Task: estimate the N12 result for the (1 0 0) surface of Ir₃Se₂Te₄ (space group C2/m) (d_slab = 9.7 Å).
Answer: work function Φ 4.41 eV

Task: estimate the revPBE0 result for Ag₂CdGeTeS₃ (space group P1).
Answer: theoretical energy band gap 2.38 eV